DFT results

Calculations on SrV2O6 (strontium vanadium oxide) (space group No. 162) with DFT-PBEsol yield an energy of formation of -2.61 eV/atom.